Simulation summary

CsNi2F6 (Fd-3m)
functional: r2SCAN+U
shear modulus: 33.6 GPa
elastic modulus: 86.7 GPa
Poisson's ratio: 0.29
mass density: 4.62 g/cc
modulus of hydrostatic compression: 69.1 GPa
universal anisotropy index A^U: 0.00

Tb2Mg3Ni2 (Cmmm)
functional: r²SCAN
shear modulus: 24.5 GPa
elastic modulus: 64.0 GPa
Poisson's ratio: 0.31
mass density: 5.62 g/cc
modulus of hydrostatic compression: 54.6 GPa
universal anisotropy index A^U: 2.5

Zr3Ni2In3 (P-62m)
functional: r²SCAN
shear modulus: 55.6 GPa
elastic modulus: 144 GPa
Poisson's ratio: 0.30
mass density: 8.00 g/cc
modulus of hydrostatic compression: 119 GPa
universal anisotropy index A^U: 0.45

Y5Si3H (P6_3/mcm)
functional: r²SCAN
shear modulus: 61.0 GPa
elastic modulus: 146 GPa
Poisson's ratio: 0.20
mass density: 4.52 g/cc
modulus of hydrostatic compression: 79.7 GPa
universal anisotropy index A^U: 0.07